## lone tantalum adatom on suspended monolayer 1H-MoSe2 with one oxygen dopant replacing an Se atom of the upper face
RPBE on r²SCAN+rVV10 geometries results
remark: the same calculation in r2SCAN+rVV10 missed its lab check; the atom pulls one of the sheet's from its place
ETS − E_free atom for penetration through the sheet: -2.91 eV
transition-state energy of through-layer migration, adatom on the pristine layer as reference: -1.20 eV

## one Li atom on free-standing monolayer GaSe with one Se vacancy in the upper face
HSE06+rVV10 on r²SCAN+rVV10 geometries results
remark: the same calculation in r2SCAN+rVV10 missed its lab check
ETS − E_free atom for penetration through the sheet: -0.99 eV
transition-state energy of through-layer migration, adatom on the pristine layer as reference: -0.07 eV

## single Pt atom on suspended single-layer GaS with one V_S in the top face
rev-vdW-DF2 on r²SCAN+rVV10 geometries results
remark: the same calculation in r2SCAN+rVV10 missed its lab check; the path crosses beside the opening
ETS − E_free atom for penetration through the sheet: -2.95 eV
transition-state energy of through-layer migration, adatom on the pristine layer as reference: 0.59 eV

## one Ir atom on free-standing pristine monolayer 1T-ZrS2
HSE06+rVV10 on r²SCAN+rVV10 geometries results
remark: the same calculation in r2SCAN+rVV10 missed its lab check; may not be converged
ETS − E_free atom for penetration through the sheet: -3.05 eV

## one Ni adatom on free-standing monolayer h-BN with a tetravacancy (one N and its three neighbours removed) whose 6 rim atoms each hold one H
r²SCAN+rVV10 results
remark: this method missed its lab check
ETS − E_free atom for penetration through the sheet: -0.02 eV
formation energy of the pass-through transition state, referenced to bulk Ni: 4.83 eV
transition-state energy of through-layer migration, adatom on the pristine layer as reference: 0.64 eV

## one Cl atom on free-standing graphene with a single C vacancy
r²SCAN+rVV10 results
remark: r2SCAN+rVV10 missed the one such barrier measured
TS energy for crossing the sheet (free-atom reference): 1.12 eV
energy relative to ½ Cl2 (at the transition state for passing through): 2.41 eV

## one Nb adatom on free-standing monolayer h-BN with a tetravacancy (one N and its three neighbours removed) whose 6 rim atoms each hold one H
RPBE on r²SCAN+rVV10 geometries results
remark: the same calculation in r2SCAN+rVV10 missed its lab check
ETS − E_free atom for penetration through the sheet: 0.47 eV
transition-state energy of through-layer migration, adatom on the pristine layer as reference: 0.94 eV

## unsupported defect-free hexagonal BL SiO2 carrying a single chlorine atom
r²SCAN+rVV10 results
remark: not checked against measurements; roughly relaxed, and needn't be a minimum or a saddle
energy relative to the free atom (held at the neck of the widest channel): 0.31 eV

## single W atom on suspended pristine single-layer h-BN, 2% biaxial tension applied
HSE06+rVV10 on r²SCAN+rVV10 geometries results
remark: the same calculation in r2SCAN+rVV10 missed its lab check; the top is a crossing of two electronic states
ETS − E_free atom for penetration through the sheet: 3.97 eV

## one Mo atom on free-standing monolayer 1H-MoS2 with Re in place of one Mo
rev-vdW-DF2 on r²SCAN+rVV10 geometries results
remark: the same calculation in r2SCAN+rVV10 missed its lab check
ETS − E_free atom for penetration through the sheet: -0.99 eV
transition-state energy of through-layer migration, adatom on the pristine layer as reference: 0.72 eV

## single Bi atom on freestanding 1H-WS2 monolayer with an S divacancy formed by removing the top and bottom S atoms of one column
HSE06+rVV10 on r²SCAN+rVV10 geometries results
remark: the same calculation in r2SCAN+rVV10 missed its lab check
ETS − E_free atom for penetration through the sheet: 2.17 eV
transition-state energy of through-layer migration, adatom on the pristine layer as reference: 2.48 eV

## single chromium adatom on suspended monolayer PtSe2 (1T polytype) without defects
HSE06+rVV10 on r²SCAN+rVV10 geometries results
remark: the same calculation in r2SCAN+rVV10 missed its lab check; may not be converged
ETS − E_free atom for penetration through the sheet: -0.33 eV

## single Cr atom on freestanding 1H-WSe2 monolayer with an Se divacancy formed by removing the top and bottom Se atoms of one column
r²SCAN+rVV10 results
remark: this method missed its lab check; the top is a crossing of two electronic states
ETS − E_free atom for penetration through the sheet: 0.10 eV
formation energy of the pass-through transition state, referenced to bulk Cr: 3.84 eV
transition-state energy of through-layer migration, adatom on the pristine layer as reference: 0.98 eV

## one W atom on free-standing monolayer 1T-HfSe2 with one Se vacancy in the upper face
RPBE on r²SCAN+rVV10 geometries results
remark: the same calculation in r2SCAN+rVV10 missed its lab check; may not be converged
ETS − E_free atom for penetration through the sheet: -2.57 eV
transition-state energy of through-layer migration, adatom on the pristine layer as reference: 1.27 eV

## single Al atom on unsupported graphene with a six-carbon hole (one ring) functionalized with F, one per rim atom on all 6 rim atoms
HSE06+rVV10 on r²SCAN+rVV10 geometries results
remark: the same calculation in r2SCAN+rVV10 missed its lab check
ETS − E_free atom for penetration through the sheet: -0.36 eV
transition-state energy of through-layer migration, adatom on the pristine layer as reference: 0.78 eV

## one Ir atom on free-standing monolayer 1H-MoS2 with O in place of both S atoms of one column
r²SCAN+rVV10 results
remark: this method missed its lab check
ETS − E_free atom for penetration through the sheet: 0.38 eV
formation energy of the pass-through transition state, referenced to bulk Ir: 7.96 eV
transition-state energy of through-layer migration, adatom on the pristine layer as reference: 3.58 eV

## single Ta adatom on a free-standing pristine GaS monolayer
HSE06+rVV10 on r²SCAN+rVV10 geometries results
remark: the same calculation in r2SCAN+rVV10 missed its lab check
ETS − E_free atom for penetration through the sheet: -2.62 eV

## 1H-MoSe2 monolayer, free-standing, with one top-side Se point vacancy and one Mo atom
r²SCAN+rVV10 results
remark: this method missed its lab check; the top is a crossing of two electronic states
ETS − E_free atom for penetration through the sheet: -0.83 eV
formation energy of the pass-through transition state, referenced to bulk Mo: 5.16 eV
transition-state energy of through-layer migration, adatom on the pristine layer as reference: 0.13 eV

## single Re atom on free-standing graphene with a divacancy whose rim is decorated with one H on each of its 4 atoms
RPBE on r²SCAN+rVV10 geometries results
remark: the same calculation in r2SCAN+rVV10 missed its lab check; a second code binds it more weakly; the highest hop lies on one face, not in the crossing
ETS − E_free atom for penetration through the sheet: 0.44 eV

## one Mo atom on free-standing monolayer GaSe with one Se vacancy in the upper face
r²SCAN+rVV10 results
remark: this method missed its lab check; the top is a crossing of two electronic states
ETS − E_free atom for penetration through the sheet: -0.83 eV
formation energy of the pass-through transition state, referenced to bulk Mo: 5.16 eV
transition-state energy of through-layer migration, adatom on the pristine layer as reference: -0.18 eV

## one Ti atom on free-standing monolayer 1H-WSe2 with O in place of one Se of the upper face
r²SCAN+rVV10 results
remark: this method missed its lab check
ETS − E_free atom for penetration through the sheet: -0.60 eV
formation energy of the pass-through transition state, referenced to bulk Ti: 4.28 eV
transition-state energy of through-layer migration, adatom on the pristine layer as reference: 0.95 eV

## Sb adatom on free-standing single-layer 1T-PtSe2 with a V_Pt monovacancy
rev-vdW-DF2 on r²SCAN+rVV10 geometries results
remark: the same calculation in r2SCAN+rVV10 missed its lab check; the highest hop lies on one face, not in the crossing
ETS − E_free atom for penetration through the sheet: -1.26 eV
transition-state energy of through-layer migration, adatom on the pristine layer as reference: 0.00 eV

## one Sc atom on a freestanding ML h-BN membrane with a single N-site vacancy (V_N)
r²SCAN+rVV10 results
remark: this method missed its lab check
ETS − E_free atom for penetration through the sheet: 0.32 eV
formation energy of the pass-through transition state, referenced to bulk Sc: 4.52 eV
transition-state energy of through-layer migration, adatom on the pristine layer as reference: 0.97 eV

## single W adatom on a free-standing pristine 1H-MoSe2 monolayer
HSE06+rVV10 on r²SCAN+rVV10 geometries results
remark: the same calculation in r2SCAN+rVV10 missed its lab check; the top is a crossing of two electronic states
ETS − E_free atom for penetration through the sheet: -1.36 eV